DFT results

When rhombohedral Al1 Mg2 O6 Sb1 (R3) is calculated with r2SCAN (remark: signs depend on the cell's orientation), the ions' part of the Pockels coefficient (r13) is -1.20 pm/V, the ions' part of the Pockels coefficient (r33) is -0.19 pm/V, the ions' part of the Pockels coefficient (r22) is 0.04 pm/V, the ions' part of the Pockels coefficient (r11) is -0.04 pm/V, the ions' part of the Pockels coefficient (r41) is 0.09 pm/V and the ions' part of the Pockels coefficient (r51) is 0.03 pm/V.

When valence-band holes in tetragonal Ag1 Bi1 O1 S1 (P4/nmm) is calculated with HSE06+SOC, the Seebeck coefficient at 900 K (doping 1e+18 per cm³) is 706 μV/K, the Seebeck coefficient at 900 K (doping 1e+19 per cm³) is 534 μV/K, the Seebeck coefficient at 900 K (doping 1e+20 per cm³) is 338 μV/K and the Seebeck coefficient at 900 K (doping 1e+21 per cm³) is 158 μV/K.

We ran r2SCAN on CsAlH4 (Pnma) and found that its rms displacement at 298 K (H, a) is 0.305 Å, its rms displacement at 298 K (H, b) is 0.303 Å and its rms displacement at 298 K (H, c) is 0.310 Å.

When orthorhombic scandium(III) selenide (Fddd) is calculated with r2SCAN, the electronic permittivity is 8.39, the ionic permittivity is 13.0, the refractive index is 2.90, the birefringence is 0.044, the reflectance below the gap is 0.237 and the electronic polarisability is 20.6 Å³ per formula unit.

We ran r2SCAN on orthorhombic Mg2 O3 Zn1 (Cmc21) and found that its largest longitudinal e is 1.53 C/m², its largest longitudinal d is 18.1 pC/N, its largest shear d is 21.7 pC/N, its size of hydrostatic d is 2.4 pC/N, its largest longitudinal g is 176 mV m/N and its largest thickness coupling k2 is 17.5 %.

When β-potassium bismuth sulfide is calculated with r²SCAN and r²SCAN+rVV10, the static permittivity is 41.0.

We ran r2SCAN on monoclinic F2 Ge2 Ho3 Li1 O8 (C2/c) (temperature: 600 K) and found that its lattice thermal conductivity is 1.6 W/(m K), its isotopically pure lattice thermal conductivity is 1.6 W/(m K), its lattice thermal conductivity in 100 nm grains is 1.4 W/(m K), its lattice thermal diffusivity is 0.51 mm²/s, its isochoric heat capacity is 3.17 MJ/(m³ K) and its heat capacity weighted anharmonic linewidth percent of frequency is 6.8.

When CuAl2-type Ta2Ni is calculated with r2SCAN, the resistivity at 300 K is 40.0 μΩ cm.

We ran r²SCAN+U on corundum-type chromia and found that its mean phonon frequency (Cr) is 317 cm-1 and its mean phonon frequency (O) is 501 cm-1.

When monoclinic Al1 O3 V1 (P21/m) (temperature: 300 K) is calculated with r²SCAN+U, the frequency below which heat is carried (50%) is 96 cm-1 and the frequency below which heat is carried (90%) is 265 cm-1.

We ran r2SCAN on tetragonal tristrontium silicate (I4/mcm) and found that its electronic permittivity is 3.26, its ionic permittivity is 15.6, its refractive index is 1.81, its birefringence is 0.002, its reflectance below the gap is 0.083 and its electronic polarisability is 13.1 Å³ per formula unit. Experimentally, Sr3SiO5 (P4/ncc) has a refractive index of 1.785 (at 589 nm, least principal value).

We ran r²SCAN+rVV10 on orthorhombic P2 S7 Zr1 (Fddd) and found that its mean phonon frequency (Zr) is 169 cm-1, its mean phonon frequency (P) is 409 cm-1 and its mean phonon frequency (S) is 256 cm-1.